Calculated properties

r2SCAN gives Al substituting for Si (next to 4 Si and 8 Ti) in Ti4Si3Ge (space group Fmmm) (8.33% Al) a N(E) within ~0.4 eV of E$_{F}$ of 0.554 states/eV per atom.
PBE predicts that the (001) facet of C54 TiSi$_{2}$ (6.4 Å thick) has a N(E) within ~0.2 eV of E$_{F}$ of 0.883 states/eV per atom.